According to r²SCAN+rVV10, CdSi7P2 [I-4m2] has a ρ of 3.00 g/cm^3, an energy relative to competing phases of 53 meV atom⁻¹ and a cohesive energy per atom of 4.27 eV/atom.